Calculated properties

PET-OMat-S (machine-learned potential) predicts that the barium calcium antimonide BaCaSb (space group #129) (remark: without LO-TO splitting) has a highest-frequency Γ mode without LO–TO splitting of 194 1/cm.

MACE-MPA-0 (machine-learned potential) gives dicobalt carbide (space group #58) (ε_[100] = +1.2%, uniaxial) (remark: without LO-TO splitting) a highest-frequency Γ mode without LO–TO splitting of 500 1/cm.